Simulation summary

clean Ru(0001), O atom (in CHO2; bonded to C, and to Ru of the surface) of reacted HCOOH (split into CHO2 (on Ru) and H (on Ru)), adsorption density 0.99 nm⁻²; RPBE ΔSCF on r²SCAN+rVV10 geometries (remark: not checked against measurements; other products may be lower); O 1s core-level shift (CLS) from O bound to C in gas-phase HCOOH after conversion to the vacuum scale by adding the adsorbate-free surface's work function: -2.87 eV
interstitial B at the (101)[010] symmetric tilt grain boundary in θ-CuAl2, 1.08 solute atoms per nm²; DFT-PBEsol (remark: not checked against measurements; a lower structure of the clean boundary exists); E$_{seg}$ at the most stable site vs. the same site type in bulk CuAl$_2$ (negative if bound): -0.39 eV